| Crystal | Case | Functional | Mo-C distance to the leaving ligand in the reactant [Å] | Total Wiberg-Mayer bond order to the leaving ligand | Relaxed force constant of the bond that breaks [N/m] | Bader charge on the leaving ligand in the reactant [e] | Electronic dissociation energy to unrelaxed fragments [kJ/mol] |
|---|---|---|---|---|---|---|---|
| gas-phase reaction Mo(CO)5(CNMe) → Mo(CO)4(CNMe) + CO | CNMe: methyl isocyanide | PBE0-D3(BJ) | 2.044 | 0.81 | 209 | -0.25 | 193 |